Computed values

Q: What does r2SCAN meta-GGA give for a neutral C vacancy (next to 2 Hf, 1 Nb and 3 Ta) in HfTa4Nb2C7 in C2/m (28-atom cell, from the pure elements)?
A: The defect formation energy is 1.0 eV.

Task: estimate the DFT-LDA result for RbK2Nb3O9 in P3m1, trigonal (remark: doubtful: it includes the strain energy of another functional's geometry).
Answer: ΔH_mix relative to KNbO3 (R3m) and RbNbO3 (R3m) 1.461 meV/atom

Q: What does DFT (PBEsol) give for the (0001) surface of VIr3 in P63/mmc (4.3 Å film)?
A: The E_vac − E_F is 5.1 eV.

Task: estimate the HISS result for the (100) facet of GaAl2AsSb2 in I-4m2, tetragonal (slab thickness = 6.4 Å).
Answer: computed minimum vertical band gap 1.173 eV

Task: estimate the r2SCAN+D3(BJ)-ATM+SOC result for indium at the mercury position (In_Hg) (site 1 of 2) in CdHg3Te4 in Amm2, orthorhombic (1 out of 12) (remark: doubtful: it includes the strain energy of another functional's geometry).
Answer: substitution energy E_sub 0.1 eV

Q: What does LAK give for a neutral chromium antisite on the niobium site (Cr_Nb) in Nb2Cr3Si in R-3m, rhombohedral (pure-element reservoirs, 24-atom supercell) (remark: doubtful: it includes the strain energy of another functional's geometry)?
A: The defect formation energy is 1.4 eV.

Task: estimate the HSE06 hybrid DFT result for a neutral tin vacancy (V_Sn) in a sheet of Sn2PtS6 (27-site supercell).
Answer: electron affinity 4.4 eV

Q: What does r2SCAN meta-GGA give for the (11-20) facet of CdGaAsS in R3m, rhombohedral (slab thickness = 12.1 Å)?
A: The electron affinity is 4.0 eV.

Task: estimate the PBEsol+DMFT result for SmRh2Ge2 in I4/mmm, tetragonal.
Answer: maximum long-time d-shell magnetic moment in the paramagnetic phase 0.000 μ_B, largest equal-time local magnetic moment of any d shell 1.197 μ_B and quasiparticle mass enhancement 1.052

Q: What does r2SCAN+D3(BJ) give for a neutral germanium vacancy (V_Ge) in GeSiC2 in R3m, rhombohedral (28-site supercell) (remark: doubtful: a label or description may not fit the structure that was computed)?
A: The average outward movement of the atoms coordinating the defect site is 0.163 Å.

Q: What does optB88-vdW give for Nb2SnPb3 in Fdd2 (remark: doubtful: it includes the strain energy of another functional's geometry)?
A: The E_form is 0.1 eV per atom.

Q: What does HSE06 hybrid DFT give for the (001) facet of TiNb5Mo6 in Immm, orthorhombic (slab thickness = 13.5 Å)?
A: The DOS within ~0.2 eV of E_F is 0.781 states/eV per atom.